DFT results

[r2SCAN with independent particles and optB86b-vdW's gap, where absorption reaches 1 per μm] SnO [P21/c]: photon energy at which the absorption coefficient reaches 1 μm⁻¹ = 1.55 eV
[r2SCAN+rVV10 with independent particles and HSE06's gap, where absorption reaches 1 per μm] TcO3F [P-421m] (remark: by direct transitions alone, 0.36 eV above the indirect gap): photon energy at which the absorption coefficient reaches 1 μm⁻¹ = 3.93 eV
[an independent-particle absorption spectrum (r2SCAN, shifted to HSE06's gap)] Ba2HgBr6 [Fm-3m]: photon energy at which the absorption coefficient reaches 1 μm⁻¹ = 3.74 eV, ε_∞ (IPA) = 3.98, polarization anisotropy of the absorption onset = 0.00 eV, computed absorption onset relative to the band gap = 1.02 eV
[an independent-particle absorption spectrum (r2SCAN, shifted to HSE06's gap)] Ba2InSbO6 [Fm-3m]: photon energy at which the absorption coefficient reaches 1 μm⁻¹ = 3.17 eV, ε_∞ (IPA) = 3.95, polarization anisotropy of the absorption onset = 0.00 eV, computed absorption onset relative to the band gap = 0.55 eV